{"compound": "tetragonal Li2EuGeS4", "space_group": "No. 121", "system": "+0.75% isotropic strain within the (100) plane", "method": "PBEsol", "largest local spin magnetic moment μ_spin [μB]": 6.609, "E_strain [meV/atom]": 0.484, "avg. in-plane stress (+ = tension) [GPa]": 0.659}